With r²SCAN, we obtain for PbNiF6 (R-3, no. 148) an energy of formation of -2.2 eV per atom.